Computed values

Calculations on Ga2STe2 (space group C2/m) with rev-vdW-DF2 yield a formation energy from the elements of -0.40 eV atom⁻¹.